With ωB97M-V/SMD//B3LYP-D4, we obtain for the HCl + Si(OH)3(OGeF3) reaction yielding Si(OH)4 + GeF3Cl in water (undissociated molecules at 1 mol/L in pure water, no explicit solvent) (remark: checked against only a few measurements) a Gibbs energy of reaction at 25 °C of -20.1 kJ/mol and an electronic energy of reaction of -16.6 kJ/mol.
With ωB97M-V/SMD//B3LYP-D4, we obtain for the aqueous reaction H3PO4 + Si(OH)3(OSc(OH)2(H2O)) → Sc(OH)2(OP(O)(OH)2)(H2O) + Si(OH)4 (undissociated molecules at 1 mol/L in pure water, no explicit solvent) (remark: checked against only a few measurements) a Gibbs energy of reaction at 25 °C of -40.0 kJ/mol and an electronic energy of reaction of -35.5 kJ/mol.